Simulation summary

formula, space group, system, method, remark, largest spin moment on one atom [μB]
Rb2N3I, No. 127, "substitutional Se on the I site, 1 in 8", TPSSh, "doubtful: differences from other cells or methods may come from unequal k-meshes, smearings or other settings", 0.491